DFT results

* WNbTa6C4N4 in Fmm2: N12 (remark: doubtful: it includes the strain energy of another functional's geometry) E_form -0.65 eV atom⁻¹
* Y2Se3 in C2/c: PBEsol lowest optical phonon frequency at Γ (imaginary shown as negative) 54.44 1/cm